cubic Laves phase TaCo2, vanadium substitutional on Co, 1 in 16 by r2SCAN => mean density of states in a window of roughly ±0.4 eV centred on EF 1.035 states/eV per atom, degree of spin polarisation around EF 0.06 %, M_tot per cell 23.01 Bohr magnetons, maximum local spin moment 1.523 Bohr magnetons
2H delafossite CuAlO2, P_{Cu} defect, 1 in 8 by r2SCAN+D3(BJ)-ATM => substitution energy E_sub 1.09 eV